DFT results

formula  symmetry  case  theory  remark  result
the reaction H2O* + O* → 2 OH* on Ru(0001) precovered with 9.8 CO per nm²  -  1.02 nm² cell  harmonic transition-state theory on RPBE//rev-vdW-DF2  -  log10 of the forward reaction rate per site in s⁻¹ at unit coverages and 200 °C 6.6; log10 of the forward reaction rate per site in s⁻¹ at unit coverages and 300 °C 7.7; log10 of the forward reaction rate per site in s⁻¹ at unit coverages and 400 °C 8.4; log10 kb (s⁻¹ per site, unit coverages) at 300 °C 9.2
Hf-site Nb in free-standing 1T-HfS2 single layer  -  -  HSE06 hybrid DFT  such values missed their lab check  trap level Et − Ev (0/+1) 1.05 eV; trap depth Ec − Et (0/+1) 1.13 eV; charge-state transition energy E(+1/0) on the absolute vacuum scale -6.01 eV; trap level Et − Ev (-1/0) 1.73 eV; trap depth Ec − Et (-1/0) 0.45 eV; charge-state transition energy E(0/-1) on the absolute vacuum scale -5.33 eV
amorphous GaZnO_x (Ga/Zn = 1/1)  -  12 O atoms (those within 4 Å of the defect) at an O vacancy holding one H (charge -1; as H on metal; the missing O was bonded to 2 Ga and 2 Zn; nearest metals Zn at 1.9 Å, Ga at 2.1 Å, Ga at 2.1 Å, Zn at 2.2 Å and Zn at 3.2 Å)  r2SCAN meta-GGA  not checked against measurements; a learned potential made the glass; metals trap two of the electrons, and in HSE06 such forms are almost never as stable as charge +1; without the cell's charged background, about 0.2 eV higher per unit of positive charge  mean initial-state O 1s core-level shift (CLS) in binding energy vs. the same atoms without the defect -0.18 eV
β-gallium sesquioxide  C2/m, monoclinic  Ni-on-Ga substitution (Ni(Ga)), charge 0, spin 1/2, on the Ga site with 6 O at a mean 2.00 Å, about C1 symmetry, nucleus: Ni with 6 O at 1.89 to 2.12 Å, part of the defect and with the most spin  PBEsol on HSE06 geometries  transition-metal guests' couplings missed their lab check; the orbital term is left out, and may be large  dipolar hyperfine parameter T for ⁶¹Ni (A∥ = A_iso + 2T) -66.2 MHz
amorphous SiO2 with 4.1 OH per 100 Å² of surface  -  reaction W(CO)6 → W(CO)5* + CO, supercell area of 1.45 nm²  ωB97M-V//r2SCAN+rVV10  r2SCAN+rVV10 missed its lab check on barriers; one patch of a glass that a learned potential made; the slab has a lower form  transition-state energy relative to the adsorbed state 1.20 eV; saddle-point energy relative to the isolated reactants 0.41 eV
β-Si3N4(0001) with 6.0 Cl and 6.0 NH per nm²  -  recoil ejection of H from the surface, outward normal impulse on the hydrogen atom, bound to 1 surface nitrogen atom and recessed 1.01 Å from the highest atom, 1.50 nm² simulation cell at 0 K  r2SCAN meta-GGA  not checked against measurements  energy to remove a neutral H atom to infinity without relaxation 4.99 eV
cubic zinc-blende AlN with 25% of the cations substituted by Sb  -  stress-free, Al36Sb12N48 SQS supercell, one configuration  HSE06 on r2SCAN+rVV10 geometries  not checked against measurements  relative energy (wurtzite phase = 0) 46.3 meV per formula unit
the gas-phase dissociative ionization e⁻ + Hf(NMe2) → Hf⁺ + NMe2 + 2 e⁻  -  -  ωB97M-V//ωB97X-D3(BJ)  not checked against measurements; spin-contaminated; an atom's spin-orbit lowering may be too small  thermodynamic threshold energy at 0 K 10.33 eV
inward diffusion of F at the Si-terminated CoSi2(111) surface  -  the most weakly bound atom of an adsorbed layer of 4.0 F atoms/nm² (2 per cell), with the others left on the surface, from its most stable site on the surface to that up to 2.58 Å deep  r2SCAN+rVV10 + harmonic transition-state theory on rescaled rev-vdW-DF2 geometries and vibrations  not checked against measurements; the thin clean slab is slightly more stable with its upper planes slid  base-10 logarithm of the rate constant in s⁻¹ at 200 °C -38.8; base-10 logarithm of the rate constant in s⁻¹ at 300 °C -29.9; base-10 logarithm of the rate constant in s⁻¹ at 400 °C -23.6
Zn/Ta co-substituted wurtzite AlN with cation-site fractions of 8.33% Zn and 4.17% Ta  -  zero stress, one Al42Zn4Ta2N48 SQS supercell, coherent switching path through the planar layered-hexagonal structure  r2SCAN meta-GGA  not checked against measurements  switching barrier Eb 220.8 meV per formula unit; ΔE(reversed − initial), same dopant site occupancy 1.9 meV per formula unit; Ps along c (ΔP/2) 132.0 μC/cm²
Cu2O(100) with a bridging OH density of 5.6 nm⁻², as a model of the native oxide on Cu  -  MoCl5 adsorbed on a full inhibitor layer of (dimethylamino)trimethylsilane (bound by SiMe3(NMe2) + H* → SiC3H9* + C2H7N; 2.8 per nm²), less one molecule per cell,, lateral cell area 1.43 nm², under 10 Pa of gas  transition-state theory on optB88-vdW//r2SCAN+rVV10  not checked against measurements; with estimated vibrations  common logarithm of the fraction of sites occupied by the intact molecule at equilibrium at 400 °C, disregarding reactions 0.0
Cl⁺ fragment ion production via e⁻ + MoCl2Br → MoClBr + Cl⁺ + 2e⁻ in the gas phase  -  -  B2GP-PLYP-D3(BJ)//ωB97X-D3(BJ)  not checked against measurements  thermodynamic threshold energy at 0 K 16.87 eV
gas-phase dissociative ionization e⁻ + InMe2(tBu) → InMe2⁺ + tBu + 2 e⁻  -  -  ωB97M-V//ωB97X-D3(BJ)  not checked against measurements  thermodynamic threshold energy at 0 K 8.02 eV
fluorosilicate glass (SiOF) with 7% F (modelled as Si36F8O68)  -  reaction Si-F + HCl → Si-Cl + HF of one molecule with one Si-F bond, at one 1.57 Å bond picked as typical, with the attacked Si bonded to 1 F and 3 O, and the leaving F to 1 Si  r2SCAN+rVV10  this method missed its lab check on reaction energies; the glass is a bond-switching model  reaction free energy (25 °C, 1 bar of each gas, by-product in the gas phase) 0.70 eV; reaction free energy (400 °C, 1 bar of each gas, by-product in the gas phase) 0.71 eV; reaction free energy (900 °C, 1 bar of each gas, by-product in the gas phase) 0.72 eV
coincidence interface of B20 CoSi(001) with bcc Ta(110)  -  6:15 coincidence cell, rotation angle 1°, Ta strained by 2.7% and -3.2%  r2SCAN+rVV10  not checked against measurements; an idealized interface; the interface was relaxed in a higher electronic state; its electronic or magnetic state is unsure  Wcl inside CoSi (interfacial CoSi layer stays attached) 3.73 J/m²
YAl3N4  Cm, monoclinic  Zn-on-Y substitution (Zn(Y)), alloy with ordered site occupancies  r2SCAN with HSE06 band edges  this method missed its lab check on levels  zero-phonon line energy E_ZPL for capture of an electron by the defect with charge 0 2.32 eV; Franck-Condon shift dFC for capture of an electron by a center of charge 0 0.57 eV; average vibrational quantum for electron capture by a centre of charge 0 68 meV; lower limit on the Huang–Rhys factor for electron capture by a center of charge 0 8.4; classical nonradiative multiphonon (NMP) barrier for electron capture in charge state 0 1.35 eV; emission FWHM at 300 K for electron capture in charge state 0 0.50 eV
CH3CHC(O)CCHC/Mo(110)  -  -  rev-vdW-DF2  this method missed its lab check  formation energy referenced to gas-phase CH4, H2O and H2 4.35 eV
L12 LuGa3  -  -  RPBE + Boltzmann transport  the same calculation in r2SCAN missed its lab check  resistivity due to electron-phonon scattering at 295 K 14.2 micro-ohm cm; resistivity due to electron-phonon scattering at 373 K 17.9 micro-ohm cm; resistivity due to electron-phonon scattering at 673 K 31.6 micro-ohm cm
gas-phase reaction Bi(iBu)Cl2 → BiCl2 + iBu  -  -  a collision-limit estimate on ωB97M(2)//PBE0-D3(BJ)  not checked against measurements  maximum possible log10 k∞ at 200 °C, k∞ in s⁻¹ -3.8; maximum possible log10 k∞ at 300 °C, k∞ in s⁻¹ 0.4; maximum possible log10 k∞ at 400 °C, k∞ in s⁻¹ 3.3
amorphous In-Ga oxide (In:Ga = 3:1)  -  O atom (bonded to 4 In; 2.86 Å from the defect) at an O vacancy holding one H (charge -1; as H on metal; the missing O was bonded to 2 In and 2 Ga; nearest metals Ga at 2.0 Å, In at 2.2 Å, In at 2.4 Å, Ga at 2.5 Å and Ga at 3.3 Å)  LAK on r2SCAN geometries  such values missed their lab check; a learned potential made the glass; it may ionize in a larger cell; metals trap two of the electrons, and in HSE06 such forms are almost never as stable as charge +1; includes a lasting rearrangement of the glass; the sign means little, as η is near 1  ¹⁷O C_Q 0.86 MHz
dissociative ionization of gas-phase TaO2Cl by electron impact to give TaOCl⁺ + O + 2e⁻  -  -  r2SCAN-D4//ωB97X-D3(BJ)  not checked against measurements  thermodynamic threshold energy at 0 K 14.95 eV
hydroxylated α-Al2O3(0001) termination with 15.3 μ-OH/nm²  -  O atom (in CH3O3S, which has no bond to the surface; bonded to S; accepting an H bond from O; one of 2 alike) of reacted MeSO3H (split into CH3O3S (with no bond to the surface) and H (on O)), at a coverage of 0.73/nm²  HSE06 ΔSCF on r2SCAN+rVV10 geometries  its lab check passed, but had no case like this; other products may be lower  binding energy Eb of the oxygen 1s level with respect to the vacuum level of the surface without adsorbates (calibrated to one measured line) 535.85 eV; O 1s binding energy shift relative to the substrate peak 1.70 eV
slab model of the orthorhombic Pca21 HfO2 (001) surface (free-standing, 6 cation layers)  -  polar axis along c, under +3% biaxial strain, 1 OH⁻ adsorbed on the positive surface and 1 H⁺ on the negative surface per 28 Å² cell  one-shot HSE06 on r2SCAN+rVV10 orbitals and geometries  this method missed its lab check; sensitive to the arrangement of H; the k-mesh can miss a band edge  IP (bulk VBM, P⁺ surface) 7.65 eV; bulk-referenced ionization potential of the negatively polarized surface 7.12 eV
initially bare Ge(100), with buckled dimers (p(2×2)), after adsorbing 4.7 Br per nm²  -  removal of one surface atom as GeBr(g), 1.28 nm² cell  rev-vdW-DF2//r2SCAN+rVV10  not checked against measurements; an upper bound  lowest removal energy found among the sites, with any ligands supplied by the surface 3.52 eV
the reaction SiHCl2* → SiCl2* + H* on NbSi2(10-12)  -  -  non-spin-polarized r2SCAN+rVV10//rev-vdW-DF2 in VASP  the same calculation in rev-vdW-DF2 missed its lab check; these minima needn't be the lowest  forward barrier height from the neighbouring reactant-side minimum to the transition state 0.308 eV; ETS − E(local minimum just after the TS) 0.290 eV
In2O3 in the amorphous phase  -  H atom (of a hydroxyl; nearest O at 0.989 and 1.84 Å; its O has In at 2.14 Å (which has 5 O), In at 2.25 Å (6 O)) at interstitial H (charge +1; as a hydroxyl; nearest metals In at 2.7 Å, In at 2.7 Å, In at 2.8 Å, In at 3.1 Å and In at 3.3 Å)  LAK on r2SCAN geometries  such values missed their lab check, which had only other elements; a learned potential made the glass; includes a lasting rearrangement of the glass  electric quadrupole coupling constant C_Q of the ²H nucleus 0.222 MHz; electric field gradient asymmetry parameter 0.03
amorphous GaZnO_x (Ga/Zn = 5/1)  -  Ga atom (neighbours O at 1.83, 1.84, 1.85 and 1.86 Å; nearest metal Ga at 3.05 Å; 2.5 Å from the defect) at interstitial H (charge +1; as a hydroxyl; nearest metals Ga at 2.3 Å, Ga at 2.4 Å, Ga at 2.5 Å, Ga at 2.5 Å and Ga at 3.1 Å)  r2SCAN meta-GGA  such values missed their lab check; a learned potential made the glass  NQCC C_Q for Ga-71 20.5 MHz; electric field gradient asymmetry parameter 0.33
EI fragmentation SiOCl(OH) + e⁻ → [OH]⁺ + SiOCl + 2e⁻ (gas phase)  -  -  ωB97M-V//ωB97X-D3(BJ)  not checked against measurements  thermodynamic threshold energy at 0 K 18.22 eV
CH3CH* decomposition to CH3* + CH* on an Si-terminated PtSi(011) slab with axes labelled so that b < a < c  -  -  RPBE//rev-vdW-DF2  -  reaction barrier measured from the adsorbed reactant 2.24 eV
α-PbO2-type TiO2 with 4 Al for Ti and 4 Ta for Ti in 8 formula units  -  lowest arrangement found, stress-free  DFT-LDA  the same calculation in r2SCAN+rVV10 missed its lab check; these methods wrongly put other TiO2 phases below rutile; the α-PbO2-type cell's phonons weren't tested  energy difference ΔE relative to the rutile structure -104.4 meV per formula unit
gas-phase reaction SnH3Et → SnH2 + C2H6  -  -  transition-state theory on CCSD(T)//PBE0-D3(BJ)  not checked against measurements  lg(k∞/s⁻¹) at T = 200 °C -10.2; lg(k∞/s⁻¹) at T = 300 °C -6.0; lg(k∞/s⁻¹) at T = 400 °C -3.0
dissociative electron capture by Ge(OH)2 in the gas phase giving Ge(OH) + OH⁻  -  -  PBE0-D3(BJ)//ωB97X-D3(BJ)  not checked against measurements  thermodynamic threshold energy at 0 K 2.83 eV